| compound | system | theory | r(Si–Cl_leaving) [angstrom] | absolute value of the imaginary frequency [1/cm] | Si-O distance (forming bond) [angstrom] | entering group–reaction centre–leaving group angle [°] |
|---|---|---|---|---|---|---|
| the first transition state in the aqueous cleavage of the Si-Cl bond of SiCl(OH)2-Cl by acid hydrolysis with H3O⁺ | 3 further explicit waters, etchant at 1 mol/L, associative path; at this point: Si-O forms | B3LYP-D4/C-PCM | 2.072 | 162 | 2.291 | 83 |